DFT results

HSE run on Chevrel-phase Mo3Se4, substitutional tungsten impurity at the molybdenum site, site fraction 1/12 (remark: doubtful: the cell isn't fully relaxed) finished: substitution energy = 0.43 eV
r²SCAN run on La4RuZn2 [C2/m], Ni substituting for Ru, 1 in 4 finished: substitution energy = 0.54 eV
MACE-MPA-0 (machine-learned potential) run on Hf2Sb [No. 139], substitutional silicon impurity at the antimony site, site fraction 1/16 finished: substitution energy = 0.14 eV
r²SCAN run on Mg3Y3PtPd2 [P31m], Ag substituting for Mg, 1 in 9 finished: substitution energy = 0.21 eV